First-principles data

With r2SCAN meta-GGA, we obtain for monoclinic Ti5WC5 (C2/m) an interband part of Im ε(ω) at a photon energy of 0.5 eV of 48, an interband part of Im ε(ω) at a photon energy of 0.75 eV of 37, an interband part of Im ε(ω) at a photon energy of 1 eV of 31, an interband part of Im ε(ω) at a photon energy of 1.25 eV of 26, an interband part of Im ε(ω) at a photon energy of 1.5 eV of 26 and an interband part of Im ε(ω) at a photon energy of 2 eV of 17.
With r2SCAN meta-GGA, we obtain for monoclinic Ca3PtSi3 (C2/m) an interband part of Im ε(ω) at a photon energy of 3 eV of 12 and an interband part of Im ε(ω) at a photon energy of 5 eV of 7.0.
Calculations on monoclinic Pd3AuTe8 (C2/m) with r2SCAN+rVV10 yield an interband part of Im ε(ω) at a photon energy of 0.5 eV of 101, an interband part of Im ε(ω) at a photon energy of 0.75 eV of 65, an interband part of Im ε(ω) at a photon energy of 1 eV of 54, an interband part of Im ε(ω) at a photon energy of 1.25 eV of 52, an interband part of Im ε(ω) at a photon energy of 1.5 eV of 44 and an interband part of Im ε(ω) at a photon energy of 2 eV of 17.
With r2SCAN meta-GGA, we obtain for monoclinic Ca5Ga2Ge5 (C2/m) an interband part of Im ε(ω) at a photon energy of 0.5 eV of 26, an interband part of Im ε(ω) at a photon energy of 0.75 eV of 25, an interband part of Im ε(ω) at a photon energy of 1 eV of 26, an interband part of Im ε(ω) at a photon energy of 1.25 eV of 21, an interband part of Im ε(ω) at a photon energy of 1.5 eV of 16 and an interband part of Im ε(ω) at a photon energy of 2 eV of 21.
Calculations on tetragonal TiRhPdGe (I-4m2) with r2SCAN meta-GGA yield an interband part of Im ε(ω) at a photon energy of 3 eV of 20 and an interband part of Im ε(ω) at a photon energy of 5 eV of 8.2.
Calculations on cubic MgNiPdSn (F-43m) with r2SCAN meta-GGA yield an interband part of Im ε(ω) at a photon energy of 0.5 eV of 12, an interband part of Im ε(ω) at a photon energy of 0.75 eV of 3.4, an interband part of Im ε(ω) at a photon energy of 1 eV of 2.1, an interband part of Im ε(ω) at a photon energy of 1.25 eV of 3.6, an interband part of Im ε(ω) at a photon energy of 1.5 eV of 5.2 and an interband part of Im ε(ω) at a photon energy of 2 eV of 7.0.
With r2SCAN meta-GGA, we obtain for tetragonal Ti4Nb4Zn (I4/mmm) an interband part of Im ε(ω) at a photon energy of 0.5 eV of 104, an interband part of Im ε(ω) at a photon energy of 0.75 eV of 75, an interband part of Im ε(ω) at a photon energy of 1 eV of 52, an interband part of Im ε(ω) at a photon energy of 1.25 eV of 40, an interband part of Im ε(ω) at a photon energy of 1.5 eV of 36 and an interband part of Im ε(ω) at a photon energy of 2 eV of 25.
Calculations on triclinic Hg3SnH4 (P-1) with r2SCAN meta-GGA yield an interband part of Im ε(ω) at a photon energy of 3 eV of 6.0 and an interband part of Im ε(ω) at a photon energy of 5 eV of 2.2.
Calculations on rhombohedral Co3InSnS2 (R-3m) with r2SCAN meta-GGA yield an interband part of Im ε(ω) at a photon energy of 0.5 eV of 14, an interband part of Im ε(ω) at a photon energy of 0.75 eV of 38, an interband part of Im ε(ω) at a photon energy of 1 eV of 34, an interband part of Im ε(ω) at a photon energy of 1.25 eV of 20, an interband part of Im ε(ω) at a photon energy of 1.5 eV of 17 and an interband part of Im ε(ω) at a photon energy of 2 eV of 13.
Calculations on Li(O2)4 (R-3m) with r2SCAN meta-GGA yield an interband part of Im ε(ω) at a photon energy of 3 eV of 1.9 and an interband part of Im ε(ω) at a photon energy of 5 eV of 0.00.
With r2SCAN meta-GGA, we obtain for tetragonal Sc4Ru3Si (P4/mmm) an interband part of Im ε(ω) at a photon energy of 3 eV of 15 and an interband part of Im ε(ω) at a photon energy of 5 eV of 11.
With r2SCAN meta-GGA, we obtain for tetragonal NbPdGa (I4mm) an interband part of Im ε(ω) at a photon energy of 3 eV of 17 and an interband part of Im ε(ω) at a photon energy of 5 eV of 13.
Calculations on orthorhombic TaNb14W (Cmmm) with r2SCAN meta-GGA yield an interband part of Im ε(ω) at a photon energy of 0.5 eV of 35, an interband part of Im ε(ω) at a photon energy of 0.75 eV of 12, an interband part of Im ε(ω) at a photon energy of 1 eV of 8.7, an interband part of Im ε(ω) at a photon energy of 1.25 eV of 11, an interband part of Im ε(ω) at a photon energy of 1.5 eV of 14 and an interband part of Im ε(ω) at a photon energy of 2 eV of 19.
Calculations on tetragonal Ti2PdPtCu2Ga2 (P-4m2) with r2SCAN meta-GGA yield an interband part of Im ε(ω) at a photon energy of 0.5 eV of 1.8, an interband part of Im ε(ω) at a photon energy of 0.75 eV of 4.0, an interband part of Im ε(ω) at a photon energy of 1 eV of 42, an interband part of Im ε(ω) at a photon energy of 1.25 eV of 45, an interband part of Im ε(ω) at a photon energy of 1.5 eV of 28 and an interband part of Im ε(ω) at a photon energy of 2 eV of 16.
Calculations on hexagonal Mg4Rh2GaSi (P-6m2) with r2SCAN meta-GGA yield an interband part of Im ε(ω) at a photon energy of 0.5 eV of 15, an interband part of Im ε(ω) at a photon energy of 0.75 eV of 20, an interband part of Im ε(ω) at a photon energy of 1 eV of 15, an interband part of Im ε(ω) at a photon energy of 1.25 eV of 16, an interband part of Im ε(ω) at a photon energy of 1.5 eV of 14 and an interband part of Im ε(ω) at a photon energy of 2 eV of 17.
Calculations on tetragonal La2Pt6P3 (I4_1/amd) with r2SCAN meta-GGA yield an interband part of Im ε(ω) at a photon energy of 3 eV of 14 and an interband part of Im ε(ω) at a photon energy of 5 eV of 8.3.
With r2SCAN meta-GGA, we obtain for cubic MnNiIrAl (F-43m) an interband part of Im ε(ω) at a photon energy of 3 eV of 10 and an interband part of Im ε(ω) at a photon energy of 5 eV of 8.5.
Calculations on Ti2Ni3Zn (P4/mmm) with r2SCAN meta-GGA yield an interband part of Im ε(ω) at a photon energy of 3 eV of 21 and an interband part of Im ε(ω) at a photon energy of 5 eV of 8.7.
With r2SCAN meta-GGA, we obtain for orthorhombic MgPdGa (Pnma) an interband part of Im ε(ω) at a photon energy of 0.5 eV of 59, an interband part of Im ε(ω) at a photon energy of 0.75 eV of 58, an interband part of Im ε(ω) at a photon energy of 1 eV of 41, an interband part of Im ε(ω) at a photon energy of 1.25 eV of 33, an interband part of Im ε(ω) at a photon energy of 1.5 eV of 21 and an interband part of Im ε(ω) at a photon energy of 2 eV of 15.
Calculations on orthorhombic Co3Ni (Cmmm) with r2SCAN meta-GGA yield an interband part of Im ε(ω) at a photon energy of 3 eV of 18 and an interband part of Im ε(ω) at a photon energy of 5 eV of 4.0.
With r2SCAN meta-GGA, we obtain for tetragonal Ca2RhIn8 (P4/mmm) an interband part of Im ε(ω) at a photon energy of 0.5 eV of 83, an interband part of Im ε(ω) at a photon energy of 0.75 eV of 82, an interband part of Im ε(ω) at a photon energy of 1 eV of 60, an interband part of Im ε(ω) at a photon energy of 1.25 eV of 45, an interband part of Im ε(ω) at a photon energy of 1.5 eV of 41 and an interband part of Im ε(ω) at a photon energy of 2 eV of 23.
With r2SCAN meta-GGA, we obtain for orthorhombic La2Au4Zn5 (Fmmm) an interband part of Im ε(ω) at a photon energy of 3 eV of 10 and an interband part of Im ε(ω) at a photon energy of 5 eV of 6.4.
Calculations on SrPd2Bi3 (C2/m) with r2SCAN+rVV10 yield an interband part of Im ε(ω) at a photon energy of 3 eV of 10 and an interband part of Im ε(ω) at a photon energy of 5 eV of 6.9.
Calculations on tetragonal La2SnBi4 (I4/mmm) with r2SCAN+rVV10 yield an interband part of Im ε(ω) at a photon energy of 3 eV of 14 and an interband part of Im ε(ω) at a photon energy of 5 eV of 6.1.
Calculations on tetragonal Ti2PdPtCu2In2 (P-4m2) with r2SCAN meta-GGA yield an interband part of Im ε(ω) at a photon energy of 0.5 eV of 2.6, an interband part of Im ε(ω) at a photon energy of 0.75 eV of 22, an interband part of Im ε(ω) at a photon energy of 1 eV of 48, an interband part of Im ε(ω) at a photon energy of 1.25 eV of 39, an interband part of Im ε(ω) at a photon energy of 1.5 eV of 22 and an interband part of Im ε(ω) at a photon energy of 2 eV of 13.
Calculations on monoclinic SrZn3Ga2 (C2/m) with r2SCAN meta-GGA yield an interband part of Im ε(ω) at a photon energy of 3 eV of 15 and an interband part of Im ε(ω) at a photon energy of 5 eV of 4.8.
With r2SCAN meta-GGA, we obtain for cubic MgZrNiRh (F-43m) an interband part of Im ε(ω) at a photon energy of 3 eV of 16 and an interband part of Im ε(ω) at a photon energy of 5 eV of 9.1.
Calculations on cubic CoPtZn2 (Fm-3m) with r2SCAN meta-GGA yield an interband part of Im ε(ω) at a photon energy of 3 eV of 8.1 and an interband part of Im ε(ω) at a photon energy of 5 eV of 7.0.
Calculations on rhombohedral UB2C (R-3m) with r2SCAN meta-GGA yield an interband part of Im ε(ω) at a photon energy of 3 eV of 12 and an interband part of Im ε(ω) at a photon energy of 5 eV of 8.6.
Calculations on Ca6RhGa2 (P-62m) with r2SCAN meta-GGA yield an interband part of Im ε(ω) at a photon energy of 3 eV of 4.9 and an interband part of Im ε(ω) at a photon energy of 5 eV of 4.2.
With r2SCAN meta-GGA, we obtain for orthorhombic MgRuPtSn (Pmmm) an interband part of Im ε(ω) at a photon energy of 0.5 eV of 45, an interband part of Im ε(ω) at a photon energy of 0.75 eV of 30, an interband part of Im ε(ω) at a photon energy of 1 eV of 18, an interband part of Im ε(ω) at a photon energy of 1.25 eV of 17, an interband part of Im ε(ω) at a photon energy of 1.5 eV of 16 and an interband part of Im ε(ω) at a photon energy of 2 eV of 22.
Calculations on monoclinic YNi2Te3 (P2_1/m) with r2SCAN meta-GGA yield an interband part of Im ε(ω) at a photon energy of 0.5 eV of 45, an interband part of Im ε(ω) at a photon energy of 0.75 eV of 31, an interband part of Im ε(ω) at a photon energy of 1 eV of 19, an interband part of Im ε(ω) at a photon energy of 1.25 eV of 9.7, an interband part of Im ε(ω) at a photon energy of 1.5 eV of 7.7 and an interband part of Im ε(ω) at a photon energy of 2 eV of 6.2.